According to r²SCAN, orthorhombic sodium perchlorate has an ε_∞ of 2.17, a lowest zone-centre optical mode frequency of 35 1/cm, a highest zone-centre vibrational frequency including the LO shift of 1207 1/cm, a wavenumber of the lowest infrared-active vibration of 117 1/cm and a static birefringence of 0.32.
According to r2SCAN+D4, NbO2I [Pnma] has a minimum over directions of the lattice thermal conductivity κ_l at 300 K from r2SCAN Boltzmann transport of 1.07 W m⁻¹ K⁻¹, a relative coherence contribution to the lattice thermal conductivity at 300 K (BTE, r2SCAN) of 2 %, a mode-averaged phonon linewidth normalized by frequency at 300 K in r2SCAN with van der Waals corrections of 1.6 %, a ratio of the largest to the smallest principal lattice thermal conductivity at 300 K in r2SCAN with van der Waals interactions of 10.8, a Λ_50 at 300 K (phonon BTE, r2SCAN) of 26.9 nm and an isotopically pure average lattice thermal conductivity at 300 K (r2SCAN, BTE) of 8.02 W m⁻¹ K⁻¹.
In the lab, RbBr3 (Pnma) shows a formation enthalpy of -100 kcal/mol (298 K). According to r²SCAN, rubidium tribromide [C2/m] has a formation energy of -1.03 eV atom⁻¹.
According to r²SCAN, 1T-Lu2CCl2 has a r2SCAN electronic dielectric constant of 6.46.
According to r2SCAN's bands fitted to HSE06's (with spin-orbit coupling), BeSr2N2 [I4/mmm] (temperature: 300, bands: hse06, carriers: holes, doping: 19) has a band gap used in the calculation (HSE06 with spin-orbit coupling) of 1.82 eV.
At the linear response in r2SCAN level, RhMgTe [F-43m] shows an electron-phonon coupling constant λ of 0.46.
At the r2SCAN+rVV10 level, ThSe2 [Pnma] shows a theoretical Kane energy E_P of the lowest direct interband transition of 0.00 eV.
According to HSE, SrCdO2 [I41/amd] has a theoretical minimum direct energy gap of 3.44 eV and a density of 6.42 g/cm³.
At the r2SCAN, Reuss's bound at 300 K level, ε-SnAg3 shows a r2SCAN-calculated K_Reuss at 300 K of 78.6 GPa.
According to GGA-PBEsol, Os2Y [Fd-3m] has an ω_log of 11.1 meV, a λ_L (clean limit) of 66 nm, a clean-limit coherence length of 20 nm, a relative spread of the superconducting gap Δ_k across the Fermi surface of 50 % and an electron–phonon coupling constant times mean square phonon energy of 177 meV².
At the GGA-PBEsol level, disodium hexachlorostannate [R3] shows a formation energy of -1.38 eV atom⁻¹.
At the r²SCAN level, orthorhombic Sr2Si [Pnma] shows an ε_∞ of 12.44, a lowest zone-centre optical mode frequency of 61 1/cm and a highest zone-centre vibrational frequency including the LO shift of 252 1/cm.
According to Boltzmann equation in PET-MAD (on a structure that the potential relaxed and DFT didn't), AgNaRbP [P2_1/m] (temperature: 300) has a MLIP-BTE ⟨κ_lat⟩ at 300 K of 1.00 W m⁻¹ K⁻¹, a lattice thermal conductivity (LTC) along the highest-LTC direction, MLFF-based BTE, 300 K of 1.40 W m⁻¹ K⁻¹, a lattice thermal conductivity along the least conductive direction at 300 K (BTE, machine-learned potential) of 0.70 W m⁻¹ K⁻¹, a κ_L,max/κ_L,min at 300 K (MLIP, BTE) of 2.04, a mean lattice contribution to the thermal conductivity at 300 K with all elements monoisotopic (Boltzmann equation, machine-learnt potential) of 1.00 W m⁻¹ K⁻¹ and a mean relative phonon linewidth at 300 K (BTE, machine-learning potential) of 4.9 %.
According to HSE06+D3, SrSnS3 [Pnma] has a theoretical minimum direct energy gap of 1.94 eV, a density of 4.64 g/cm³ and a formation energy ΔE_cp relative to the most competing phases of -32 meV atom⁻¹.
According to r²SCAN, HfInS2 [P6_3/mmc] has a formation energy of -1.23 eV atom⁻¹.
At the a fit to the RPA's screening (on r2SCAN's bands) level, cubic sodium tetraselenoantimonate shows an inverse screening length of 1.14 Å⁻¹.
According to G0W0 from r2SCAN, AlInTe3 [R3m] has a minimum direct gap from r²SCAN-based G₀W₀ of 1.51 eV and a r2SCAN-based G0W0 direct–fundamental gap difference of 0.31 eV.
At the r²SCAN level, KSbO2 [C2/c] shows a density of 4.24 g/cm³ and a formation energy ΔE_cp relative to the most competing phases of -47 meV atom⁻¹.
At the a learned potential, harmonic, on a structure that the potential relaxed and DFT didn't level, ZnBeIr2 [Fm-3m] (element: Zn) shows a lowest Γ-point optical phonon frequency from a machine-learned potential (negative if imaginary) of 136 1/cm, a highest Γ-point phonon frequency without LO-TO splitting (machine-learning potential) of 365 1/cm, a minimum phonon frequency over cell-doubling q-points with a machine-learned interatomic potential (negative values denote imaginary frequencies) of 61 1/cm, an imaginary soft-mode frequency from an ML potential (most negative value, 0 if none) of 0 1/cm, an upper limit of the phonon spectrum predicted by an ML potential of 365 1/cm and an average phonon frequency from a machine-learning interatomic potential of 206 1/cm.
According to r²SCAN, BiNi3Se6 [R-3] has a transport spin polarisation P_t (negative for minority spin) of 0.0 %, a lowest intraband plasma frequency over all polarization directions of 0.76 eV, a free-carrier plasma frequency along the direction where it is highest of 1.52 eV, a resistivity scaling figure of merit ρ_0 × λ of 57.3 10⁻¹⁶ Ω m², a best-axis resistivity scaling figure of merit ρ_0 × λ of 45.7 10⁻¹⁶ Ω m² and a ρ_0λ along the worst transport axis of 116.0 10⁻¹⁶ Ω m².
At the r²SCAN level, Zn2MgY2 [I4/mmm] (wavelength: 250, thickness: 10) shows a lowest of the three principal plasma energies of 3.11 eV, an energy E_pl of the lowest-lying plasmon of 12.07 eV, a CIE 1976 lightness (L*) of 84 and a width of the photon-energy range with indefinite permittivity of 0.00 eV.
According to r²SCAN, Li2SbO4B [Cc] has a formation energy of -2.12 eV atom⁻¹.
According to a constant relaxation time in r2SCAN, NbTl3Se4 [I-43m] (temperature: 600, doping: 21) has a thermoelectric power for 10²¹ electrons/cm³ at 600 K assuming a constant relaxation time of -204 uV/K and a S (p-type, 10²¹ cm⁻³, 600 K, constant τ) of 131 uV/K.
At the HSE level, K2Pd(CN)4 [I41/amd] shows an ε_∞ of 2.38, a lowest zone-centre optical mode frequency of 8 1/cm and a highest zone-centre vibrational frequency including the LO shift of 2265 1/cm.
According to r2SCAN, Reuss's bound at 300 K, SrS3 [P-421m] has a r2SCAN-calculated K_Reuss at 300 K of 38 GPa.
At the r²SCAN level, HgKAs [Cmcm] shows an ε_∞ of 7.36.
At the linear response in r2SCAN level, Li4CuBeSi2 [P-6m2] shows an electron-phonon coupling constant λ of 0.29.
At the r2SCAN+rVV10 with independent particles and HSE06's gap, where absorption reaches 1 per μm level, BaNaAs [F-43m] (remark: by direct transitions alone, 0.63 eV above the indirect gap) shows a threshold energy hν for an absorption coefficient of 1 per micron of 2.23 eV.
At the r²SCAN level, CaIrGe2 [Immm] shows a mean atomic volume of 19.3 Å^3/atom.
According to Boltzmann equation in r2SCAN, chernovite-(Y) (yttrium orthoarsenate) (temperature: 300) has a directionally averaged lattice contribution to the thermal conductivity at 300 K (DFT, r2SCAN) of 13.4 W m⁻¹ K⁻¹, a minimum over directions of the lattice thermal conductivity κ_l at 300 K from r2SCAN Boltzmann transport of 11.11 W m⁻¹ K⁻¹, a lattice thermal conductivity anisotropy ratio κ_max/κ_min at 300 K (BTE, r2SCAN) of 1.61, a ⟨Γ/ω⟩ (phonon BTE, r2SCAN, 300 K) of 1.2 % and a relative coherence contribution to the lattice thermal conductivity at 300 K (BTE, r2SCAN) of 3 %.
According to vdW-DF-cx, YScS2I2 [Pmm2] has a formation energy of -1.77 eV atom⁻¹.
According to r²SCAN, Sn3SeS2 [P3] has a net magnetic moment μ of 0.00 μB per atom.